Simulation summary

We ran DFT (r2SCAN) on cubic BaTiO3 (Pm-3m) (-2.4% uniaxial strain along [110]) (remark: doubtful) and found that its orientationally averaged effective hole mass (harmonic average) is 1.199 m_0.

When zincblende CdTe (F-43m, no. 216) (uniaxially strained by +2.4% along [110], zero transverse strain) is calculated with revPBE, the orientationally averaged effective hole mass (harmonic average) is 0.220 m_0. When unstrained CdTe (F-43m) is measured, the hole mass is 0.72 m_e.

We ran DFT (PBE) on K8SeO3 (Pm-3m, no. 221) (remark: doubtful) and found that its orientationally averaged effective hole mass (harmonic average) is 4.375 m_0.

We ran RPBE+D3 on MgZnSe2 (P3m1) (+1.5% uniaxial strain along [11-20]) and found that its orientationally averaged effective hole mass (harmonic average) is 0.377 m_0.